Task: estimate the r²SCAN+rVV10//rev-vdW-DF2 result for the elementary step Ti(CH3)2* + H* → Ti(CH3)* + CH4* on N/Ti-terminated TiN(100) (remark: the same calculation in rev-vdW-DF2 missed its lab check; a lower minimum lies just before the saddle; only an estimate, as no saddle converged).
Answer: activation barrier from the separately adsorbed reactants 0.66 eV

Q: What does optB88-vdW//rev-vdW-DF2 give for the elementary step *IrF6 + *AlH3 → *IrF5 + *AlH3F on the Ir(111) surface (remark: the same calculation in rev-vdW-DF2 missed its lab check; a bond is so stretched that an adsorbate may be little more than its pieces; the barrier may be far too high, as the path may not begin at the reactant's lowest pose)?
A: The activation barrier from the separately adsorbed reactants is 0.47 eV.

Task: estimate the RPBE//rev-vdW-DF2 result for the reaction RuCp2* + H* → Ru(Cp)* + CpH* on Ru(0001) precovered with 10.1 H per nm² (1.59 nm² cell) (remark: the search may have missed a lower arrangement of the layer; the path may rise further; only an estimate, as no saddle converged).
Answer: activation barrier from the separately adsorbed reactants 1.63 eV

Q: What does RPBE//rev-vdW-DF2 give for *BH3 + *Cl → *BH2 + *HCl on Mo(321) (remark: the barrier may be too low, as DFT didn't follow the whole path)?
A: The activation barrier from the separately adsorbed reactants is 2.71 eV.